DFT results

Crystal; Symmetry; System; Functional; Remark; Result
m-HfO2; -; tin–carbon defect pair (Sn_Hf–C_O), 3-fold Hf-coordinated O site, mean distance 2.08 Å, total magnetic moment 1 μB for q = +1 and 2 μB for q = 0; HISS; "one charge is never the lowest (negative U); the spin is unsure; one vibration describes it poorly; such values missed their lab check"; "Huang–Rhys factor S for relaxation in charge state +1 from the geometry of charge state 0 29; ħΩ (charge +1, +1/0 configuration coordinate) 87 meV; ħΩ (charge 0, +1/0 configuration coordinate) 38 meV"
second intermediate state on the reaction path for Ga–Sb bond rupture by H3PO4 in water-solvated GaCl2(H2O)-SbH2 (cluster model for GaSb); -; "3 further explicit waters, etchant at 1 mol/L, a path on which the metal first binds the new group; at this point: with the bond whole and a new group other than water on the metal"; B3LYP-D4/C-PCM; -; distance between the central Ga and the leaving Sb 2.644 Å
In monomer at an A step (square microfacet) on Rh(111); -; -; transition-state theory on r2SCAN+rVV10 with PBEsol's prefactor; "this method missed its lab check on barriers; the slab's magnetism may be an artefact; only a scale, as the barrier is under 3 kT"; "single-path rate of terrace migration by hopping at 100 °C 1.1e+11 s⁻¹; single-path rate of terrace migration by hopping at 250 °C 2.2e+11 s⁻¹; single-path rate of terrace migration by hopping at 400 °C 3.2e+11 s⁻¹"
a-Si3N4 (NH2 areal density = 4.3 nm⁻², NH areal density = 4.3 nm⁻²); -; "etch step (*N)2SiF2 + HF(g) + H2O(g) → (*N)SiF3 + *NH + H2O(g) (HF breaking the Si-N back bond, with H2O as the proton's relay; once the site has reacted with 1 HF), Si site with initial bond lengths Si-F 1.59, 1.60 Å and Si-N 1.71, 1.73 Å, breaking the 1.71 Å bond, 1.16 nm² cell"; r2SCAN+rVV10; "this method missed its lab check on barriers; a proton is already shared or passed in the adsorbed state; its edge-sharing tetrahedra may be unusually reactive; one patch of a glass that a learned potential made; one site of one small amorphous model; the surface is metastable, as it has a lower form"; activation energy from the adsorbed state 1.49 eV
amorphous In-Ga mixed oxide with a molar In-to-Ga ratio of 1:2; -; "Ga atom (bonded to 4 O; 2.59 Å from the defect) at interstitial H (charge -1; as H on metal; nearest metals Ga at 1.6 Å, Ga at 2.2 Å, Ga at 2.6 Å, In at 2.8 Å and Ga at 3.1 Å)"; r2SCAN meta-GGA; "such values missed their lab check; a learned potential made the glass; usually not the lowest form at this charge"; "⁷¹Ga C_Q 20.0 MHz; EFG asymmetry parameter η 0.49"
the reaction CH3CH2OH* → CH3CHOH* + H* on Ru(0001) precovered with 1.9 (Cp) per nm²; -; 1.59 nm² cell; harmonic transition-state theory on rev-vdW-DF2; this method missed its lab check on clean surfaces' barriers; "decadic logarithm of the forward rate coefficient in s⁻¹ at 200 °C 6.5; decadic logarithm of the forward rate coefficient in s⁻¹ at 300 °C 7.5; decadic logarithm of the forward rate coefficient in s⁻¹ at 400 °C 8.3; log10 of the reverse rate constant in s⁻¹ at 300 °C, per site at unit coverages 5.9"
gas-phase abstraction reaction of Sn(CH3)4 with NH2 to give Sn(CH2)(CH3)3 and NH3; -; -; r2SCAN-D4//ωB97X-D3(BJ); the same calculation in ωB97M-V missed its lab check on activation energies; activation enthalpy ΔH‡ at 298 K for the doublet pathway from isolated reactants 12.5 kJ mol⁻¹
a shorted capacitor of wurtzite Al0.67Sc0.33N (0001) between Mo(110) electrodes; -; 8 cation planes thick, ordered alloy with zigzag chains of the rarer cation, bcc Mo strained to fit the film, abrupt single-domain model, with W in place of the metal of the electrode's first plane at its top interface, polarized away from the top interface; RPBE on r2SCAN+rVV10 geometries; not checked against measurements; shift in the top-interface electron SBH from the unmodified interface's -0.05 eV
Ta2N; P-31m; cadmium atom occupying a tantalum lattice site (Cd_Ta); r2SCAN meta-GGA; -; "QTAIM atomic charge q(Cd) 0.22 e; Cd magnetic moment 0 μB; defect relaxation volume 3.8 Å^3; minimum Cd-N distance 2.34 Å; minimum Cd-Ta distance 2.91 Å"
rhombohedral LaAlO3; -; Si_i migration, path: the lowest for long-range travel, charge +4; HSE06 hybrid DFT; "rough, as the host's stress is far from linear; depends on the cell's size; a rival form or path lies close; not checked against measurements"; "lowest eigenvalue of the saddle-point elastic dipole tensor relative to the orientation-averaged ground state (positive for lattice expansion) -9.2 eV; intermediate principal value of the saddle-point elastic dipole tensor relative to the orientation-averaged ground state (positive = expansive) 6.1 eV; max. principal value of the migration dipole tensor, transition state minus orientational average of the ground state (> 0 for expansion) 25.4 eV"
HfSiO4 with an amorphous structure; -; reaction Hf-O + CH3OH → Hf-OCH3 + H-O of one molecule with one Hf-O bond, at a typical 2.19 Å Hf–O bond (attacked Hf with CN = 7 to O, leaving O bound to 1 Si + 2 Hf, angles 87° and 136° to the bond), initial state with the molecule next to it; r2SCAN+rVV10; "a learned potential made the glass; other bonds change too"; "d(Hf–O) between the attacked and leaving atoms 2.18 Å; r(Hf_attacked–O_molecule) 5.60 Å; separation between the incoming molecule's O and the transferred H 0.98 Å; distance between the leaving O and the transferred H 7.06 Å"
the gas-phase dissociation Hf(NMe2)4⁺ → Hf(NMe2)3 + NMe2⁺ (rearranged); -; -; ωB97M-V//ωB97X-D3(BJ); not checked against measurements; dissociation energy at 0 K 2.96 eV
a single Cr adatom on bare β-Mo2N(001); -; -; rev-vdW-DF2; -; "shortest distance to an Mo atom at the most stable adsorption site 2.73 Å; height h at the preferred adsorption site, above the top atom of the clean surface 1.47 Å; Bader charge in the ground-state adsorption site 0.20 e; adatom spin moment magnitude (Hirshfeld) at the preferred adsorption site 3.92 μB"
alpha-Al2O3; R-3c; Cl on O's site next to Si on Al's site, charge +1, spin 1/2, about C1 symmetry, nucleus: Cl with 3 Al at 2.12 to 2.23 Å and 1 Si at 2.38 Å, part of the defect, 2.38 Å from the atom with the most spin; HSE06 hybrid DFT; "this charge is never the stable one; the isotropic part lacks core polarization; in a test radical the isotropic part was over 25% off the all-electron value"; "smallest-magnitude principal component of A(³⁵Cl) 60.9 MHz; ³⁵Cl principal hyperfine coupling constant of intermediate magnitude 61.8 MHz; largest-magnitude principal value of the ³⁵Cl hyperfine tensor 94.0 MHz"
surface reaction NiCl(ads) → Ni(ads) + Cl(ads) on Al-terminated NiAl(100); -; -; harmonic transition-state theory on RPBE//rev-vdW-DF2; -; "decadic logarithm of the forward rate coefficient in s⁻¹ at 200 °C 9.0; decadic logarithm of the forward rate coefficient in s⁻¹ at 300 °C 9.6; decadic logarithm of the forward rate coefficient in s⁻¹ at 400 °C 10.1; log10 of the reverse rate constant in s⁻¹ at 300 °C, per site at unit coverages 9.2"
antipolar orthorhombic (Pbca) Hf0.5Zr0.5O2 doped with 3.12 cat.% Ba, charge-compensated by oxygen vacancies on 1.56% of the O sites; -; film constrained in plane to the (111) net of the polar phase, biaxially strained by +3%, own lowest-energy orientation, alloy modeled by one Zr16Hf15BaO63 SQS; r2SCAN meta-GGA; not checked against measurements; calculated bandgap energy (counting any defect levels) 4.23 eV
β-Ga2O3; C2/m; lithium–zinc defect pair (Li_i–Zn_Ga), charge +2, spin 1, on the Ga site with 4 O at a mean 1.84 Å, about Cs symmetry, nucleus: Ga with 4 O at 1.82 to 1.86 Å, 3.25 Å from the atom with the most spin, mean of 2 alike; PBEsol on HSE06 geometries; -; "⁶⁹Ga nuclear quadrupole coupling eQV_zz/h 18.1 MHz; N↑ − N↓ in the atom's Voronoi cell -0.001 electrons"
formation of cyclo[C(CH3)(NCH3)N(CH3)Si]* and H* from cyclo[C(CH3)(NCH3)N(CH3)SiH]* on the Ni(111) facet; -; -; harmonic transition-state theory on optB88-vdW//rev-vdW-DF2; "the same calculation in rev-vdW-DF2 missed its lab check on barriers; a bond is so stretched that an adsorbate may be little more than its pieces; no saddle was found on the path"; log10 of the reverse rate constant in s⁻¹ at 300 °C, per site at unit coverages 8.2
TiSi2; Fddd; Ta_i migration, cell setting with a < b < c; optB86b-vdW on r2SCAN geometries; not checked against measurements; E_int − E_min, with E_int for the true interstitial and E_min for the lowest-energy form, on a host site 0.49 eV
α-cristobalite SiO2 (101) with silanol number αOH = 4.9 nm⁻² (single silanols); -; "C atom (in a molecule with no bond to the surface; bonded to O and 3 C) of intact adsorbed tBuOH, adsorbed at an areal density of 0.61/nm²"; r2SCAN on r2SCAN+rVV10 geometries; -; "initial-state Bader charge of C (no core hole) 0.47 e; Bader charge on C in the core-hole state, including the charge of the hole -0.59 e; Bader electrons gained by the adsorbate upon core-hole creation (overestimates the charge transfer) 0.07"
monoclinic ZrO2; P21/c; Hf on Zr's site next to interstitial O, charge +1, spin 1/2, about C1 symmetry, nucleus: Zr with 7 O at 2.07 to 2.27 Å, 3.23 Å from the atom with the most spin; DD-PBE0 on HSE06 geometries; "this charge is never the stable one; the isotropic part lacks core polarization"; Zr-91 spin-dipolar hyperfine constant A_dip (A∥ = A_iso + 2A_dip) -0.39 MHz
ZrO2:Be (Pca2₁, 3.12% cation-site substitution, 1.56% of O sites vacant for charge balance); -; film constrained in plane to the (001) net of the polar phase, biaxially strained by -2%, own lowest-energy orientation, alloy modeled by one Zr31BeO63 SQS; r2SCAN+rVV10; not checked against measurements; calculated bandgap energy (counting any defect levels) 3.90 eV
Nb; Im-3m; He on an interstitial site at the 90° (edge) 1/2⟨111⟩ dislocation, b = 1/2⟨111⟩, line direction ⟨112⟩, slip plane (110), defect spacing of 8.0 Å along the line; DFT (PBEsol); the same calculation in r2SCAN missed its lab check in other metals; binding energy to the dislocation (positive = attractive) 0.54 eV
OsAl; Pm-3m; gallium diffusion by exchange with a vacancy, substitutional on the Os site, paired with V_Os; optB86b-vdW on r2SCAN geometries; not checked against measurements; solute–vacancy binding energy (positive = attractive) 0.27 eV
CdSe; P6_3mc; Al solute atom at an Cd lattice site near the I2 SF on (0001), charge state +1, relative to its bulk site on the lower-energy side of the polar fault; PBEsol on rescaled r2SCAN geometries (VASP); "not checked against measurements; uncertain by about 0.01 eV from the potential step across the fault"; "segregation energy in a cubic-stacked layer 0.4 Å from the fault centre towards the cation face 0.023 eV; relative energy of the site in a cubic-stacked layer 3.1 Å from the fault centre towards the anion-terminated face -0.004 eV"
AlAs; F-43m; under a constant hydrostatic pressure of 8 GPa, in tension along [111], other stresses relaxed, stress and strain counted from the hydrostatic state; r2SCAN meta-GGA; -; "strain enthalpy at 15% tensile strain 212.1 meV per atom; strain enthalpy at 17.5% tensile strain 280.3 meV per atom; strain enthalpy at 20% tensile strain 353.3 meV per atom; strain enthalpy at 22.5% tensile strain 428.4 meV per atom; strain enthalpy at 25% tensile strain 503.2 meV per atom"
cobalt interstitial in amorphous Zr2Al2O7; -; charge q = +2, average of all cells; r2SCAN meta-GGA; a learned potential made the glass; "Bader charge of Co at the start of migration 1.32 e; net spin moment at the initial site of the migration path 3 μB; nearest-neighbour distance of Co in the initial state of migration 1.96 Å; distortion energy of the amorphous matrix in the initial state of migration 2.34 eV"
O_i near the a-HfO2/a-Al2O3 interface; -; 1.5 Å inside a-Al2O3 from interface 1, coordinated by 2 O (q = +2) or by 2 Al and 1 Hf (q = -2); HISS; "one site in one model; not converged with the cell's size; the same calculation in HSE06 missed its lab check"; "U_eff (q = 0) 2.91 eV; U_eff (q = -1) -1.79 eV"
4H-SiC; P63mc; Pd on Si's site, 4H polytype, charge -2, spin 1, on the hexagonal site of Si, about C3v symmetry, nucleus: Si with 4 C at 1.83 to 1.90 Å, 3.07 Å from the atom with the most spin, mean of 6 alike; PBEsol on HSE06 geometries; the ground state is unsure; N↑ − N↓ in the atom's Voronoi cell 0.029 electrons
amorphous phase of In-Ga-Zn-O with 4:1:1 cation stoichiometry; -; "Ga atom (bonded to 5 O; 3.28 Å from the defect) at an O vacancy holding two H (charge +2; as one H on metal and a hydroxyl; the missing O was bonded to 3 In and 1 Zn; nearest metals In at 2.1 Å, In at 2.3 Å, Zn at 2.3 Å, In at 2.6 Å and Ga at 3.3 Å)"; HSE06 on r2SCAN geometries; "such values missed their lab check; a learned potential made the glass; the sign means little, as η is near 1"; ⁷¹Ga C_Q -16.7 MHz
InGaZnO4 (amorphous, OH coverage 6.9 nm⁻²); -; reaction O-H* + SnCl4 → O-SnCl3* + HCl (first ligand exchange), simulation cell of area 1.16 nm²; r2SCAN+rVV10; one patch of a glass that a learned potential made; "highest occupied level of the slab relative to the vacuum level before the reaction -5.86 eV; slab LUMO energy relative to vacuum before the reaction step -3.99 eV"
amorphous Ga-Zn mixed oxide with a molar Ga-to-Zn ratio of 1:1; -; "Zn atom (bonded to 4 O; 3.47 Å from the defect) (the higher in coupling of 2 such) at an O vacancy holding one H (charge -1; as H on metal; the missing O was bonded to 2 Ga and 1 Zn; nearest metals Ga at 1.2 Å, Ga at 1.8 Å, Zn at 2.1 Å, Ga at 3.4 Å and Ga at 3.7 Å)"; r2SCAN meta-GGA; "such values missed their lab check; a learned potential made the glass; metals trap two of the electrons"; "nuclear quadrupole coupling constant C_Q of ⁶⁷Zn 13.9 MHz; EFG asymmetry parameter η 0.83"